Simulation summary

## C54-titanium disilicide(100) surface, 4.8 Å slab
PBEsol results
density of states within about 0.2 eV of the Fermi energy: 0.625 states/eV per atom

## ZrWTe8 (P422), (100) surface, 19.8 Å film
PBE results
density of states within about 0.2 eV of the Fermi energy: 0.550 states/eV per atom

## NiVSi(110) surface (F-43m), 9.6 Å slab
PBE results
remark: doubtful
density of states within about 0.2 eV of the Fermi energy: 0.715 states/eV per atom

## Al4CuIr(100) surface (I422), 12.1 Å slab
PBE results
density of states within about 0.2 eV of the Fermi energy: 0.406 states/eV per atom

## B1 zirconium nitride
PBE results
density of states within about 0.2 eV of the Fermi energy: 0.338 states/eV per atom
average Fermi velocity: 10.11 10⁵ m/s

## AlCaSi, slab model of the (11-20) surface, thickness t ≈ 10 Å (ordered-cell indices), Ba substitution at the outermost Ca sites
MS2 results
density of states within about 0.2 eV of the Fermi energy: 0.445 states/eV per atom

## CoSi2, (110) film, about 8 Å thick
BLYP results
density of states within about 0.2 eV of the Fermi energy: 0.657 states/eV per atom

## CoAgCu (I4mm), (110) surface, 7.4 Å film
PW91 results
density of states within about 0.2 eV of the Fermi energy: 0.807 states/eV per atom
spin polarization near EF: -67.93 %
largest local magnetic moment (spin contribution): 1.823 μB

## Au4Ag (Immm), (001) surface, 7.4 Å film
r2SCAN+D3(BJ) results
density of states within about 0.2 eV of the Fermi energy: 0.272 states/eV per atom

## SnTaS4 (P2/m)
LDA results
density of states within about 0.2 eV of the Fermi energy: 0.401 states/eV per atom

## Ni2MnScP2(010) surface (Pmc21), 13.7 Å slab
PBE results
density of states within about 0.2 eV of the Fermi energy: 0.658 states/eV per atom
spin polarization near EF: -9.83 %
largest local magnetic moment (spin contribution): 3.004 μB

## CuSnO2 (P4mm)
r2SCAN results
density of states within about 0.2 eV of the Fermi energy: 0.372 states/eV per atom
average Fermi velocity: 3.734 10⁵ m/s

## Rh2Cu3Al5 (Cm), (010) surface, 8.2 Å film
r2SCAN results
density of states within about 0.2 eV of the Fermi energy: 0.358 states/eV per atom

## NbC (niobium carbide) (P63/mmc), (11-20) face, 6.2 Å slab
r2SCAN results
density of states within about 0.2 eV of the Fermi energy: 0.415 states/eV per atom

## NiAl, (110) film, about 10 Å thick, with In for the outermost Al
WC results
density of states within about 0.2 eV of the Fermi energy: 0.513 states/eV per atom

## NiCoSi2(010) surface (Pmn21), 15.6 Å slab
PBEsol results
density of states within about 0.2 eV of the Fermi energy: 0.582 states/eV per atom

## TiC (titanium carbide) (P63/mmc), (0001) face, 17.2 Å slab
rVV10 results
density of states within about 0.2 eV of the Fermi energy: 0.146 states/eV per atom

## NiCoSi4(101) surface (P4/mmm), 6.2 Å slab
PBEsol results
remark: doubtful
density of states within about 0.2 eV of the Fermi energy: 0.223 states/eV per atom

## NbMoS4 (Cm), sheet, 2 layers
r2SCAN results
density of states within about 0.2 eV of the Fermi energy: 0.445 states/eV per atom

## beta-PbLi (Pm-3m)
PBE+SOC results
density of states within about 0.2 eV of the Fermi energy: 0.363 states/eV per atom
average Fermi velocity: 10.98 10⁵ m/s

## MnAlGe (manganese aluminum germanide), slab model of the (001) surface, about 12 Å thick, with gallium in place of the outermost aluminum
PBEsol results
density of states within about 0.2 eV of the Fermi energy: 0.510 states/eV per atom
spin polarization near EF: -12.13 %
largest local magnetic moment (spin contribution): 2.072 μB

## MoW(010) surface (Cmmm), 9.0 Å slab
r2SCAN results
density of states within about 0.2 eV of the Fermi energy: 0.752 states/eV per atom

## Pd (palladium), (111) face, 8.9 Å slab
r2SCAN+SOC results
density of states within about 0.2 eV of the Fermi energy: 2.005 states/eV per atom

## hcp rhodium(10-11) surface (P63/mmc), 12.3 Å slab
PBEsol results
density of states within about 0.2 eV of the Fermi energy: 1.675 states/eV per atom